Task: estimate the MACE-MPA-0 (machine-learned potential) result for AuInSn<sub>2</sub> (P4mm).
Answer: shear modulus (Hill average) 6.75 GPa, Young's modulus (Hill average) 19.41 GPa, elastic constant C11 64.47 GPa, elastic constant C12 43.73 GPa, elastic constant C13 49.26 GPa and elastic constant C33 59.92 GPa

Task: estimate the SevenNet-0 (machine-learned potential) result for NaAlSe<sub>2</sub>O<sub>8</sub> (C2/m).
Answer: shear modulus (Hill average) 25.71 GPa, Young's modulus (Hill average) 61.63 GPa, Poisson's ratio (Hill average) 0.199, longitudinal speed of sound in a polycrystal 4.466 km/s, transverse speed of sound in a polycrystal 2.739 km/s and elastic Debye temperature 377.4 K

Q: What does PET-MAD-S 1.6 (machine-learned potential) give for CaSrBiAsO6 (R3)?
A: The shear modulus (Hill average) is 55.38 GPa, the Young's modulus (Hill average) is 146.1 GPa, the elastic constant C11 is 240.4 GPa, the elastic constant C12 is 109.3 GPa, the elastic constant C13 is 80.53 GPa and the elastic constant C33 is 202.7 GPa.

Q: What does WC give for MgY<sub>3</sub>N (Pm-3m)?
A: The shear modulus (Hill average) is 50.99 GPa, the Young's modulus (Hill average) is 125.6 GPa, the elastic constant C11 is 137.9 GPa, the elastic constant C12 is 48.02 GPa, the elastic constant C44 is 55.46 GPa and the Poisson's ratio (Hill average) is 0.232.

Q: What does PET-OMAD-S (machine-learned potential) give for rock-salt zirconium monophosphide?
A: The shear modulus (Hill average) is 59.21 GPa, the Young's modulus (Hill average) is 155.5 GPa, the elastic constant C11 is 332.3 GPa, the elastic constant C12 is 41.66 GPa, the elastic constant C44 is 29.12 GPa and the highest zone-centre vibration of the computed cell is 347.6 cm⁻¹.

Q: What does PET-OMat-S (machine-learned potential) give for Ti<sub>2</sub>TaAlC<sub>2</sub> (P6<sub>3</sub>mc)?
A: The shear modulus (Hill average) is 125.9 GPa, the Young's modulus (Hill average) is 303.3 GPa, the elastic constant C11 is 338.2 GPa, the elastic constant C12 is 83.70 GPa, the elastic constant C13 is 93.55 GPa and the elastic constant C33 is 324.1 GPa.

Q: What does PET-OMat-S (machine-learned potential) give for SrAs<sub>2</sub> (P2<sub>1</sub>/m)?
A: The shear modulus (Hill average) is 23.35 GPa, the Young's modulus (Hill average) is 58.65 GPa, the Poisson's ratio (Hill average) is 0.256, the longitudinal speed of sound in a polycrystal is 3.778 km/s, the transverse speed of sound in a polycrystal is 2.164 km/s and the elastic Debye temperature is 240.5 K.

Task: estimate the MACE-MPA-0 (machine-learned potential) result for ordered BaSn<sub>0.25</sub>Ge<sub>0.75</sub>O<sub>3</sub> (P1).
Answer: shear modulus (Hill average) 21.51 GPa, Young's modulus (Hill average) 56.05 GPa, highest zone-centre vibration of the computed cell 733.0 cm⁻¹, energy of mixing from BaGeO3 and BaSnO3 in the P212121 structure 11.04 meV/atom, Poisson's ratio (Hill average) 0.303 and longitudinal speed of sound in a polycrystal 3.929 km/s

Task: estimate the MEAM (force field) result for MnFeCo2Ni6 (Pm).
Answer: shear modulus (Hill average) 79.57 GPa, Young's modulus (Hill average) 209.7 GPa, highest zone-centre vibration of the computed cell 303.9 cm⁻¹, energy of mixing from FeCoNi3 and MnCoNi3 in the R3m structure -3.583 meV/atom, Poisson's ratio (Hill average) 0.318 and longitudinal speed of sound in a polycrystal 5.883 km/s

Q: What does PBEsol give for Ag<sub>2</sub>HgSnS<sub>4</sub> (I-42m)?
A: The shear modulus (Hill average) is 15.34 GPa, the Young's modulus (Hill average) is 42.52 GPa, the elastic constant C11 is 72.60 GPa, the elastic constant C12 is 56.16 GPa, the elastic constant C13 is 56.22 GPa and the elastic constant C33 is 75.18 GPa.

Q: What does PET-OMAD-S (machine-learned potential) give for HfPb<sub>2</sub>GeO<sub>8</sub> (Cmm2)?
A: The shear modulus (Hill average) is 71.27 GPa, the Young's modulus (Hill average) is 187.7 GPa, the Poisson's ratio (Hill average) is 0.317, the longitudinal speed of sound in a polycrystal is 5.485 km/s, the transverse speed of sound in a polycrystal is 2.842 km/s and the elastic Debye temperature is 408.7 K.

Q: What does PBEsol give for MgLi<sub>2</sub>SnS<sub>4</sub> (I-42m)?
A: The shear modulus (Hill average) is 15.85 GPa, the Young's modulus (Hill average) is 42.06 GPa, the elastic constant C11 is 55.85 GPa, the elastic constant C12 is 40.53 GPa, the elastic constant C13 is 32.14 GPa and the elastic constant C33 is 47.36 GPa.